DFT results

Task: estimate the rev-vdW-DF2 result for V substituting for Sc in Sc2C (P-3m1) (1 in 18).
Answer: density of states within about 0.4 eV of the Fermi level 0.913 states/eV per atom

Q: What does PET-OMat-S (machine-learned potential) give for Cd on the Cu site (CdCu) in CuLi5O4 (C2/m) (substitution level 1/7)?
A: The substitution energy is 0.80 eV.

Experimentally, Sr2SiO4 (phase not stated) has a formation enthalpy of -2304.5 kJ/mol (298 K).
Task: estimate the PBEsol result for Sr2SiO4 (P21/m).
Answer: energy of formation -3.05 eV/atom

Task: estimate the r2SCAN+SOC result for a (100)-oriented BiPd4Pt surface (C2/m) (slab thickness = 9.3 Å).
Answer: density of states within about 0.2 eV of the Fermi level 0.687 states/eV per atom

Task: estimate the r²SCAN result for a neutral Se vacancy (next to 2 Cu and 2 Ge) in Cu2GeSe3 (P31m) (36-atom cell).
Answer: mean outward shift of the defect site's first shell of neighbours 0.043 Å and largest shift of a host atom 0.513 Å

Task: estimate the PBEsol result for a (101)-oriented Nb5Te4 surface (I4/m) (slab thickness = 3.4 Å).
Answer: work function 4.25 eV

Task: estimate the r2SCAN+rVV10 result for a neutral vacant Zn site (VZn) in ZnPd5Nb (P4/mmm) (28-atom supercell, referenced to the pure elements).
Answer: defect formation energy 2.62 eV

Task: estimate the r²SCAN result for Al on the Si site (AlSi) (site 4 of 5) in Ta3Si5C8 (Pm) (substitution level 1/10).
Answer: density of states within about 0.4 eV of the Fermi level 0.351 states/eV per atom

Task: estimate the PBEsol+D3(BJ) result for Zn2Cd2TeS3 (Cm) (remark: doubtful: it includes the strain energy of another functional's geometry).
Answer: energy of formation -0.56 eV/atom

Q: What does HSEsol give for CoMn8 (I4/mmm) (remark: not the ground state; doubtful: the cells may be in different spin or electronic states, so their differences needn't come from the stated change)?
A: The density of states within about 0.2 eV of the Fermi level is 0.794 states/eV per atom.

Task: estimate the HSE06 result for a neutral Hf vacancy (site 4 of 4) in VHf4TaC6 (P1) (36-atom cell, from the pure elements) (remark: doubtful: it includes the strain energy of another functional's geometry).
Answer: defect formation energy 8.11 eV

Task: estimate the r2SCAN+D3(BJ)-ATM result for Ag substituting for Mg in CaMgTi2O6 (R3) (1 in 4).
Answer: substitution energy 6.77 eV

Q: What does r²SCAN give for a (11-20)-oriented ZnBaOS surface (P3m1) (slab thickness = 4.0 Å)?
A: The electron affinity is 1.31 eV.

Q: What does vdW-DF2 give for a (110)-oriented Ga5AgMg4 surface (P4/mmm) (slab thickness = 4.2 Å)?
A: The work function is 3.97 eV.

Task: estimate the HSE06 result for Pb on the Li site (PbLi) (site 1 of 2) in wurtz-kesterite SnZnLi2Se4 (substitution level 1/8).
Answer: substitution energy 2.80 eV

Q: What does HSE03 give for a (100)-oriented InK3Br4 surface (I4/mmm) (slab thickness = 16.3 Å)?
A: The ionization energy is 4.94 eV.